[r2SCAN+SOC] bismuth orthosilicate (I-43d), mobile electrons: Seebeck coefficient at 900 K (doping 1e+18 per cm³) = -788 μV/K, Seebeck coefficient at 900 K (doping 1e+19 per cm³) = -590 μV/K, Seebeck coefficient at 900 K (doping 1e+20 per cm³) = -391 μV/K, Seebeck coefficient at 900 K (doping 1e+21 per cm³) = -193 μV/K
[r2SCAN+SOC] VRuAs (F-43m), holes (remark: The undoped crystal's own electrons and holes change the coefficient by 10 μV/K or more up to 10¹⁹ per cm³ at 600 K and up to 10²⁰ at 900 K, and the second set's often at heavier doping and lower temperature too. Those values, of which some even have their sign reversed, hang on the gap, and on giving electrons and holes the same relaxation time. r2SCAN usually makes a gap too narrow. HSE06 gives these bands a gap of 1.08 eV): Seebeck coefficient at 900 K (doping 1e+18 per cm³) = -24 μV/K, Seebeck coefficient at 900 K (doping 1e+19 per cm³) = 44 μV/K, Seebeck coefficient at 900 K (doping 1e+20 per cm³) = 322 μV/K, Seebeck coefficient at 900 K (doping 1e+21 per cm³) = 208 μV/K
[r2SCAN+SOC] Sn2Sb2Te5 (P-3m1), mobile electrons (remark: The undoped crystal's own electrons and holes change the coefficient by 10 μV/K or more up to 10²⁰ per cm³ at 300 K, up to 10²⁰ at 600 K and up to 10²¹ at 900 K, and the second set's often at heavier doping and lower temperature too. Those values, of which some even have their sign reversed, hang on the overlap, and on giving electrons and holes the same relaxation time. r2SCAN can close a real gap. HSE06 gives these bands no gap): Seebeck coefficient at 900 K (doping 1e+18 per cm³) = 55 μV/K, Seebeck coefficient at 900 K (doping 1e+19 per cm³) = 52 μV/K, Seebeck coefficient at 900 K (doping 1e+20 per cm³) = 13 μV/K, Seebeck coefficient at 900 K (doping 1e+21 per cm³) = -85 μV/K
[r2SCAN+SOC] YBi2O4Cl (P4/mmm), electrons: Seebeck coefficient at 900 K (doping 1e+18 per cm³) = -497 μV/K, Seebeck coefficient at 900 K (doping 1e+19 per cm³) = -302 μV/K, Seebeck coefficient at 900 K (doping 1e+20 per cm³) = -129 μV/K
[r2SCAN+SOC] Sr4Al6O12Te (I-43m), holes (remark: The holes are so heavy that they may hop rather than move in bands, which the calculation assumes): Seebeck coefficient at 900 K (doping 1e+18 per cm³) = 784 μV/K, Seebeck coefficient at 900 K (doping 1e+19 per cm³) = 586 μV/K, Seebeck coefficient at 900 K (doping 1e+20 per cm³) = 387 μV/K, Seebeck coefficient at 900 K (doping 1e+21 per cm³) = 180 μV/K
[r2SCAN+SOC] Sr4BiSbO (I4mm), p-type carriers (remark: The undoped crystal's own electrons and holes change the coefficient by 10 μV/K or more up to 10¹⁸ per cm³ at 900 K, and the second set's often at heavier doping and lower temperature too. Those values hang on the gap, and on giving electrons and holes the same relaxation time. r2SCAN usually makes a gap too narrow. HSE06 gives these bands a gap of 1.11 eV): Seebeck coefficient at 900 K (doping 1e+18 per cm³) = 561 μV/K, Seebeck coefficient at 900 K (doping 1e+19 per cm³) = 384 μV/K, Seebeck coefficient at 900 K (doping 1e+20 per cm³) = 199 μV/K, Seebeck coefficient at 900 K (doping 1e+21 per cm³) = 64 μV/K
[r2SCAN+SOC] Ca3Ga2N4 (C2/c), electrons: Seebeck coefficient at 900 K (doping 1e+18 per cm³) = -495 μV/K, Seebeck coefficient at 900 K (doping 1e+19 per cm³) = -302 μV/K, Seebeck coefficient at 900 K (doping 1e+20 per cm³) = -148 μV/K, Seebeck coefficient at 900 K (doping 1e+21 per cm³) = -91 μV/K
[HSE06+SOC] C4H5AgN2 (P2_1/c), p-type carriers: Seebeck coefficient at 900 K (doping 1e+18 per cm³) = 778 μV/K, Seebeck coefficient at 900 K (doping 1e+19 per cm³) = 580 μV/K, Seebeck coefficient at 900 K (doping 1e+20 per cm³) = 381 μV/K, Seebeck coefficient at 900 K (doping 1e+21 per cm³) = 178 μV/K
[HSE06+SOC] BaLaAgSe3 (Cmcm), mobile electrons: Seebeck coefficient at 900 K (doping 1e+18 per cm³) = -595 μV/K, Seebeck coefficient at 900 K (doping 1e+19 per cm³) = -398 μV/K, Seebeck coefficient at 900 K (doping 1e+20 per cm³) = -208 μV/K, Seebeck coefficient at 900 K (doping 1e+21 per cm³) = -69 μV/K
[r2SCAN+SOC] Ga(SO4)F (C2/c), holes: Seebeck coefficient at 900 K (doping 1e+18 per cm³) = 807 μV/K, Seebeck coefficient at 900 K (doping 1e+19 per cm³) = 609 μV/K, Seebeck coefficient at 900 K (doping 1e+20 per cm³) = 411 μV/K, Seebeck coefficient at 900 K (doping 1e+21 per cm³) = 222 μV/K
[r2SCAN+SOC] BaPt2S4 (P21/m), electrons: Seebeck coefficient at 900 K (doping 1e+18 per cm³) = -663 μV/K, Seebeck coefficient at 900 K (doping 1e+19 per cm³) = -468 μV/K, Seebeck coefficient at 900 K (doping 1e+20 per cm³) = -271 μV/K, Seebeck coefficient at 900 K (doping 1e+21 per cm³) = -94 μV/K
[r2SCAN+SOC] alpha-aluminum oxyhydroxide, p-type carriers: Seebeck coefficient at 900 K (doping 1e+18 per cm³) = 795 μV/K, Seebeck coefficient at 900 K (doping 1e+19 per cm³) = 597 μV/K, Seebeck coefficient at 900 K (doping 1e+20 per cm³) = 400 μV/K, Seebeck coefficient at 900 K (doping 1e+21 per cm³) = 211 μV/K
[HSE06+SOC] CsIOF4 (Pnma), mobile electrons (remark: The electrons are so heavy that they may hop rather than move in bands, which the calculation assumes): Seebeck coefficient at 900 K (doping 1e+18 per cm³) = -774 μV/K, Seebeck coefficient at 900 K (doping 1e+19 per cm³) = -576 μV/K, Seebeck coefficient at 900 K (doping 1e+20 per cm³) = -377 μV/K, Seebeck coefficient at 900 K (doping 1e+21 per cm³) = -173 μV/K
[HSE06+SOC] In2AlP3 (I-4m2), p-type carriers: Seebeck coefficient at 900 K (doping 1e+18 per cm³) = 668 μV/K, Seebeck coefficient at 900 K (doping 1e+19 per cm³) = 471 μV/K, Seebeck coefficient at 900 K (doping 1e+20 per cm³) = 281 μV/K, Seebeck coefficient at 900 K (doping 1e+21 per cm³) = 125 μV/K
[r2SCAN+SOC] MgCdZn2O4 (I-42m), mobile electrons: Seebeck coefficient at 900 K (doping 1e+18 per cm³) = -453 μV/K, Seebeck coefficient at 900 K (doping 1e+19 per cm³) = -260 μV/K, Seebeck coefficient at 900 K (doping 1e+20 per cm³) = -102 μV/K
[HSE06+SOC] Sr2ZrGeO6 (Fm-3m), p-type carriers: Seebeck coefficient at 900 K (doping 1e+18 per cm³) = 837 μV/K, Seebeck coefficient at 900 K (doping 1e+19 per cm³) = 639 μV/K, Seebeck coefficient at 900 K (doping 1e+20 per cm³) = 440 μV/K, Seebeck coefficient at 900 K (doping 1e+21 per cm³) = 243 μV/K
[HSE06+SOC] CaZrTeO6 (P-31c), holes (remark: The holes are so heavy that they may hop rather than move in bands, which the calculation assumes): Seebeck coefficient at 900 K (doping 1e+18 per cm³) = 883 μV/K, Seebeck coefficient at 900 K (doping 1e+19 per cm³) = 684 μV/K, Seebeck coefficient at 900 K (doping 1e+20 per cm³) = 486 μV/K, Seebeck coefficient at 900 K (doping 1e+21 per cm³) = 286 μV/K
[r2SCAN+SOC] C8H6CdCl2N4 (Cmcm), mobile electrons: Seebeck coefficient at 900 K (doping 1e+18 per cm³) = -756 μV/K, Seebeck coefficient at 900 K (doping 1e+19 per cm³) = -557 μV/K, Seebeck coefficient at 900 K (doping 1e+20 per cm³) = -358 μV/K, Seebeck coefficient at 900 K (doping 1e+21 per cm³) = -150 μV/K
[HSE06+SOC] Hf2ZrGeO8 (I-42m), electrons: Seebeck coefficient at 900 K (doping 1e+18 per cm³) = -830 μV/K, Seebeck coefficient at 900 K (doping 1e+19 per cm³) = -632 μV/K, Seebeck coefficient at 900 K (doping 1e+20 per cm³) = -434 μV/K, Seebeck coefficient at 900 K (doping 1e+21 per cm³) = -236 μV/K
[HSE06+SOC] sulvanite copper niobium selenide (P-43m), p-type carriers: Seebeck coefficient at 900 K (doping 1e+18 per cm³) = 708 μV/K, Seebeck coefficient at 900 K (doping 1e+19 per cm³) = 510 μV/K, Seebeck coefficient at 900 K (doping 1e+20 per cm³) = 316 μV/K, Seebeck coefficient at 900 K (doping 1e+21 per cm³) = 142 μV/K
[HSE06+SOC] chalcopyrite zinc silicon arsenide, mobile electrons: Seebeck coefficient at 900 K (doping 1e+18 per cm³) = -659 μV/K, Seebeck coefficient at 900 K (doping 1e+19 per cm³) = -461 μV/K, Seebeck coefficient at 900 K (doping 1e+20 per cm³) = -272 μV/K, Seebeck coefficient at 900 K (doping 1e+21 per cm³) = -126 μV/K
[r2SCAN+SOC] Ba2MgSbAs (Cmc2_1), p-type carriers (remark: The undoped crystal's own electrons and holes change the coefficient by 10 μV/K or more up to 10¹⁸ per cm³ at 900 K, and the second set's often at heavier doping and lower temperature too. Those values hang on the gap, and on giving electrons and holes the same relaxation time. r2SCAN usually makes a gap too narrow. HSE06 gives these bands a gap of 1.24 eV): Seebeck coefficient at 900 K (doping 1e+18 per cm³) = 609 μV/K, Seebeck coefficient at 900 K (doping 1e+19 per cm³) = 439 μV/K, Seebeck coefficient at 900 K (doping 1e+20 per cm³) = 251 μV/K, Seebeck coefficient at 900 K (doping 1e+21 per cm³) = 97 μV/K
[HSE06+SOC] half-Heusler ZrCoBi, mobile electrons: Seebeck coefficient at 900 K (doping 1e+18 per cm³) = -726 μV/K, Seebeck coefficient at 900 K (doping 1e+19 per cm³) = -568 μV/K, Seebeck coefficient at 900 K (doping 1e+20 per cm³) = -371 μV/K, Seebeck coefficient at 900 K (doping 1e+21 per cm³) = -180 μV/K
[HSE06+SOC] lithium boron nitride (P2_1/c), p-type carriers: Seebeck coefficient at 900 K (doping 1e+18 per cm³) = 778 μV/K, Seebeck coefficient at 900 K (doping 1e+19 per cm³) = 580 μV/K, Seebeck coefficient at 900 K (doping 1e+20 per cm³) = 383 μV/K, Seebeck coefficient at 900 K (doping 1e+21 per cm³) = 196 μV/K
[HSE06+SOC] CuGaI4 (I-4), mobile electrons: Seebeck coefficient at 900 K (doping 1e+18 per cm³) = -707 μV/K, Seebeck coefficient at 900 K (doping 1e+19 per cm³) = -509 μV/K, Seebeck coefficient at 900 K (doping 1e+20 per cm³) = -315 μV/K, Seebeck coefficient at 900 K (doping 1e+21 per cm³) = -136 μV/K
[HSE06+SOC] CaYCuSeS2 (Cmcm), mobile electrons: Seebeck coefficient at 900 K (doping 1e+18 per cm³) = -611 μV/K, Seebeck coefficient at 900 K (doping 1e+19 per cm³) = -414 μV/K, Seebeck coefficient at 900 K (doping 1e+20 per cm³) = -222 μV/K, Seebeck coefficient at 900 K (doping 1e+21 per cm³) = -74 μV/K
[r2SCAN+SOC] Rb2SrCr2O8 (R-3m), mobile electrons: Seebeck coefficient at 900 K (doping 1e+18 per cm³) = -831 μV/K, Seebeck coefficient at 900 K (doping 1e+19 per cm³) = -633 μV/K, Seebeck coefficient at 900 K (doping 1e+20 per cm³) = -434 μV/K, Seebeck coefficient at 900 K (doping 1e+21 per cm³) = -236 μV/K
[HSE06+SOC] BaAg2SnSe2S2 (C2), holes: Seebeck coefficient at 900 K (doping 1e+18 per cm³) = 531 μV/K, Seebeck coefficient at 900 K (doping 1e+19 per cm³) = 335 μV/K, Seebeck coefficient at 900 K (doping 1e+20 per cm³) = 155 μV/K
[HSE06+SOC] fluoro-tremolite Ca2Mg5Si8O22F2, mobile electrons: Seebeck coefficient at 900 K (doping 1e+18 per cm³) = -540 μV/K, Seebeck coefficient at 900 K (doping 1e+19 per cm³) = -343 μV/K, Seebeck coefficient at 900 K (doping 1e+20 per cm³) = -160 μV/K
[r2SCAN+SOC] Ba3ZrSn2O9 (P-3m1), mobile electrons: Seebeck coefficient at 900 K (doping 1e+18 per cm³) = -507 μV/K, Seebeck coefficient at 900 K (doping 1e+19 per cm³) = -311 μV/K, Seebeck coefficient at 900 K (doping 1e+20 per cm³) = -136 μV/K
[r2SCAN+SOC] SrRh2(P2O7)2 (P-1), holes: Seebeck coefficient at 900 K (doping 1e+18 per cm³) = 781 μV/K, Seebeck coefficient at 900 K (doping 1e+19 per cm³) = 583 μV/K, Seebeck coefficient at 900 K (doping 1e+20 per cm³) = 384 μV/K, Seebeck coefficient at 900 K (doping 1e+21 per cm³) = 187 μV/K
[r2SCAN+SOC] MgSc2HfN4 (P2/m), p-type carriers (remark: The undoped crystal's own electrons and holes change the coefficient by 10 μV/K or more up to 10¹⁸ per cm³ at 300 K, up to 10²⁰ at 600 K and up to 10²⁰ at 900 K, and the second set's often at heavier doping and lower temperature too. Those values, of which some even have their sign reversed, hang on the gap, and on giving electrons and holes the same relaxation time. r2SCAN usually makes a gap too narrow. HSE06 gives these bands a gap of 0.72 eV): Seebeck coefficient at 900 K (doping 1e+18 per cm³) = -83 μV/K, Seebeck coefficient at 900 K (doping 1e+19 per cm³) = -53 μV/K, Seebeck coefficient at 900 K (doping 1e+20 per cm³) = 175 μV/K, Seebeck coefficient at 900 K (doping 1e+21 per cm³) = 129 μV/K